At the r2SCAN on HSE06 geometries level, the ($\mathrm{N_{O}}$–$\mathrm{Sn_{Hf}}$) defect complex in monoclinic HfO$_{2}$ (space group P2$_{1}$/c) (charge 0, spin 1/2, on the O site with 3 Hf at a mean 2.08 Å, about C1 symmetry, nucleus: Hf with 6 O at 2.03 to 2.23 Å and 1 N at 2.16 Å, 2.16 Å from the atom with the most spin) (remark: this charge is never the stable one) shows a net spin on the atom (in its Voronoi cell) of -0.005 electrons.

At the r2SCAN on HSE06 geometries level, Bi on Ge's site next to a vacancy of Ge in diamond-cubic Ge (space group Fd-3m) (at the measured lattice, charge 0, spin 1/2, about Cs symmetry, nucleus: Ge with 4 Ge at 2.44 to 2.46 Å, 4.18 Å from the atom with the most spin, mean of 2 alike) (remark: probably depends on the cell's size; sensitive to the k-mesh) shows a net spin on the atom (in its Voronoi cell) of 0.018 electrons.

At the DD-PBE0 on HSE06 geometries level, Re on Si's site in 4H-SiC (space group P63mc) (4H polytype, charge 0, spin 1/2, on the hexagonal site of Si, about Cs symmetry, nucleus: Si with 4 C at 1.88 to 1.90 Å, 3.12 Å from the atom with the most spin, mean of 2 alike) (remark: a mean over unlike nuclei or directions) shows a net spin on the atom (in its Voronoi cell) of 0.007 electrons.

At the r2SCAN on HSE06 geometries level, the ($\mathrm{B_{Ga}}$–$\mathrm{Fe_{Ga}}$) defect complex in wurtzite GaN (charge 0, spin 5/2, about C1 symmetry, nucleus: Fe with 4 N at 1.95 to 2.02 Å, part of the defect and with the most spin) shows a net spin on the atom (in its Voronoi cell) of 3.995 electrons.

At the DD-PBE0 on HSE06 geometries level, Au on Si's site next to Se on Si's site in diamond cubic Si (space group Fd-3m) (charge +1, spin 1, about C3v symmetry, nucleus: Au with 3 Si at 2.40 Å and 1 Se at 2.74 Å, part of the defect and with the most spin) (remark: the ground state is unsure) shows a net spin on the atom (in its Voronoi cell) of 0.350 electrons.

According to hybrid DFT (HSE06), Hf on La's site next to a vacancy of O in hexagonal La2O3 (space group P-3m1) (charge -3, spin 1, on the O site with 4 La at a mean 2.39 Å, about Cs symmetry, nucleus: La with 7 O at 2.36 to 2.79 Å, 3.69 Å from the atom with the most spin) (remark: the ground state is unsure) has a net spin on the atom (in its Voronoi cell) of 0.140 electrons, a net s spin on the atom (in its PAW sphere) of 0.003 electrons, a net p spin on the atom (in its PAW sphere) of 0.008 electrons, a net d spin on the atom (in its PAW sphere) of 0.036 electrons and a net f spin on the atom (in its PAW sphere) of 0.017 electrons.

According to DD-PBE0 on HSE06 geometries, $\mathrm{N_{O}}$ in ZrSiO$_{4}$ (space group I4$_{1}$/amd) (charge +2, spin 1/2, about C1 symmetry, nucleus: Si with 3 O at 1.59 to 1.60 Å and 1 N at 1.83 Å, 1.83 Å from the atom with the most spin) (remark: a lower, rearranged state exists) has a net spin on the atom (in its Voronoi cell) of 0.000 electrons.

According to DD-PBE0 on HSE06 geometries, Si on Ga's site next to a vacancy of P in zinc-blende GaP (space group F-43m) (charge -1, spin 1/2, about C1 symmetry, nucleus: P with 4 Ga at 2.35 to 2.40 Å, 2.4 Å from the atom with the most spin, mean of 2 alike) (remark: a lower, rearranged state exists) has a net spin on the atom (in its Voronoi cell) of 0.042 electrons.